{"compound": "4H-SiC", "space_group": "P63mc, No. 186", "system": "point defect Ti_i, polytype 4H, defect charge +1, total spin 3/2, point group close to C3v", "method": "r²SCAN on HSE06 geometries", "summed spin population Σρ(C) [electrons]": 0.76, "summed spin population Σρ(Si) [electrons]": 0.75, "summed spin population Σρ(Ti) [electrons]": 1.48}
{"compound": "α-quartz SiO2", "space_group": "P3221", "system": "C on O's site next to Sn on Si's site, charge -1, spin 1/2, about C1 symmetry", "method": "r²SCAN on HSE06 geometries", "summed spin population Σρ(C) [electrons]": 0.83, "summed spin population Σρ(O) [electrons]": 0.11, "summed spin population Σρ(Si) [electrons]": 0.04, "summed spin population Σρ(Sn) [electrons]": 0.03}
{"compound": "beta-Si3N4", "space_group": "P63/m", "system": "C on Si's site next to a vacancy of Si, charge 0, spin 1, about C1 symmetry", "method": "r²SCAN on HSE06 geometries", "remark": "the ground state is unsure", "summed spin population Σρ(C) [electrons]": 0.00, "summed spin population Σρ(N) [electrons]": 1.97, "summed spin population Σρ(Si) [electrons]": 0.03}
{"compound": "diamond (C)", "system": "(H_i + V_C) complex, defect charge 0, electron spin 3/2, point symmetry close to C_3v", "method": "hybrid DFT (HSE06)", "remark": "a state with opposed spins is lower; not HSE06's ground state", "summed spin population Σρ(C) [electrons]": 2.81, "summed spin population Σρ(H) [electrons]": 0.19}
{"compound": "Si-I", "system": "(C_i + Ge_Si) complex, net charge -1, electron spin 1/2, roughly Cs local symmetry", "method": "r²SCAN on HSE06 geometries", "summed spin population Σρ(C) [electrons]": 0.02, "summed spin population Σρ(Ge) [electrons]": 0.00, "summed spin population Σρ(Si) [electrons]": 0.98}
{"compound": "wurtzite ZnO", "space_group": "P63mc, No. 186", "system": "point defect C_O, defect charge +1, electron spin 3/2, point symmetry close to C_3v", "method": "PBEsol on HSE06 geometries", "remark": "this charge is never the stable one", "summed spin population Σρ(C) [electrons]": 1.71, "summed spin population Σρ(O) [electrons]": 0.73, "summed spin population Σρ(Zn) [electrons]": 0.56}
{"compound": "monoclinic HfO2", "space_group": "P21/c", "system": "C on O's site next to a vacancy of O, charge -1, spin 1/2, on the O site with 4 Hf at a mean 2.20 Å and the O site with 3 Hf at a mean 2.08 Å, about C1 symmetry", "method": "hybrid DFT (HSE06)", "summed spin population Σρ(C) [electrons]": 0.06, "summed spin population Σρ(Hf) [electrons]": 0.67, "summed spin population Σρ(O) [electrons]": 0.28}
{"compound": "beta-Ga2O3", "system": "point defect C_O, net charge +1, electron spin 1/2, host O site with 3 bonds to Ga averaging 1.87 Å, symmetry close to Cs", "method": "hybrid DFT (HSE06)", "remark": "this charge is never the stable one", "summed spin population Σρ(C) [electrons]": 0.61, "summed spin population Σρ(Ga) [electrons]": 0.12, "summed spin population Σρ(O) [electrons]": 0.27}